First-principles data

crystal & space group & system & method & remark & result \\
\hline
Zr5Al2Ge3 & R-3m & - & GGA-PBEsol & - & average DOS within approximately ±0.2 eV of the Fermi level 0.541 states/eV per atom \\
rutile niobium dioxide & #136 & - & vdW-DF-cx & - & average DOS within approximately ±0.2 eV of the Fermi level 0.498 states/eV per atom \\
CoRh2Pd2 & I4/mmm & - & optPBE-vdW & - & average DOS within approximately ±0.2 eV of the Fermi level 1.733 states/eV per atom; spin polarization P close to the Fermi level 8.30 %; maximum spin magnetic moment on a single atom 1.792 Bohr magnetons \\
Fe$_{6}$GaGe & #123 & +1.5% (001) biaxial strain & GGA-PBEsol & - & average DOS within approximately ±0.2 eV of the Fermi level 0.526 states/eV per atom; spin polarization P close to the Fermi level -62.15 %; maximum spin magnetic moment on a single atom 2.342 Bohr magnetons; MAE (positive for easy axis) -0.007 meV/atom; K$_{u}$ -0.095 MJ/m³; orbital contribution to the magnetic moment of the most magnetic element 0.057 Bohr magnetons \\
β-tungsten diphosphide & - & - & AM05 & - & average DOS within approximately ±0.2 eV of the Fermi level 0.181 states/eV per atom \\
UPt$_{2}$Ge$_{2}$ & #129 & - & LDA+SOC & - & average DOS within approximately ±0.2 eV of the Fermi level 1.599 states/eV per atom; maximum spin magnetic moment on a single atom 1.447 Bohr magnetons; max. abs. orbital moment on a single atom 2.810 Bohr magnetons \\
VWNbS6 & Cm & - & LDA & - & average DOS within approximately ±0.2 eV of the Fermi level 0.447 states/eV per atom \\
Ba$_{2}$IrCuO$_{6}$ & #87 & +1% (100) biaxial strain & r²SCAN & doubtful & average DOS within approximately ±0.2 eV of the Fermi level 0.413 states/eV per atom; maximum spin magnetic moment on a single atom 1.459 Bohr magnetons \\
Au$_{3}$InBi & #156 & +3% (0001) biaxial strain & HSEsol & - & average DOS within approximately ±0.2 eV of the Fermi level 0.265 states/eV per atom \\
Ba$_{4}$PtNi & #12 & - & r²SCAN & - & average DOS within approximately ±0.2 eV of the Fermi level 0.504 states/eV per atom \\
Ti$_{6}$CoCu & #139 & - & r²SCAN & - & average DOS within approximately ±0.2 eV of the Fermi level 0.948 states/eV per atom; shear modulus (VRH average) 58.59 GPa; Hill-averaged Young's modulus 153.6 GPa; C11 204.7 GPa; C12 99.62 GPa; C13 111.4 GPa \\
LuNiSi & #109 & - & HSE & - & average DOS within approximately ±0.2 eV of the Fermi level 0.450 states/eV per atom; shear modulus (VRH average) 52.74 GPa; Hill-averaged Young's modulus 138.1 GPa; C11 180.5 GPa; C12 70.44 GPa; C13 95.93 GPa \\
Zr$_{2}$AgAuIn$_{4}$ & #38 & - & GGA-PBEsol & - & average DOS within approximately ±0.2 eV of the Fermi level 0.533 states/eV per atom \\
GdAgAl$_{4}$Ge$_{2}$ & #166 & - & GGA-PBEsol & - & average DOS within approximately ±0.2 eV of the Fermi level 0.326 states/eV per atom; spin polarization P close to the Fermi level -34.01 %; maximum spin magnetic moment on a single atom 6.957 Bohr magnetons \\
RePtSe2Te2 & P-3m1 & - & HSE & - & average DOS within approximately ±0.2 eV of the Fermi level 0.306 states/eV per atom; spin polarization P close to the Fermi level -7.81 %; maximum spin magnetic moment on a single atom 1.724 Bohr magnetons \\
DyCoAl$_{2}$ & #63 & - & GGA-PBEsol & - & average DOS within approximately ±0.2 eV of the Fermi level 2.224 states/eV per atom; spin polarization P close to the Fermi level -73.48 %; maximum spin magnetic moment on a single atom 4.729 Bohr magnetons \\